Computed values

| crystal | system | theory | remark | result |
|---|---|---|---|---|
| bare p(2×2) reconstruction of Ge(100), dimers buckled | reaction SiH3* → SiH2* + H* (further dissociation; following SiH3(NiPr2) → SiH3* + NiPr2*; the grafted Si is bonded to one Ge of the surface), 1.28 nm² supercell | HSE06-D3(BJ)//r2SCAN+rVV10 | not checked against measurements; a lower path may exist; a spin crossing wasn't calculated; a structure isn't fully relaxed | activation energy Ea 1.49 eV |
| α-cristobalite SiO2(101) with 4.9 single silanols per nm² | reaction O-Co(iPr-amd)* + H2S → O-Co(SH)* + HiPr-amd (co-reactant's ligand exchange; following O-H* + Co(iPr-amd)2 → O-Co(iPr-amd)* + HiPr-amd; the grafted Co is bonded to one O and one OH of the surface; iPr-amd = N,N'-diisopropylacetamidinato), 1.63 nm² cell | RPBE//r2SCAN+rVV10 | r2SCAN+rVV10 missed its lab check on barriers; the reference surface isn't in its lowest form; the reference surface relaxed to a lower form | barrier height referenced to the adsorbed state 0.23 eV; apparent barrier referenced to separated reactants 0.26 eV; reverse barrier height with respect to the products in their adsorbed state 0.91 eV; overall kinetic barrier for reaction and desorption (largest cumulative climb between any state and a later one) 0.26 eV |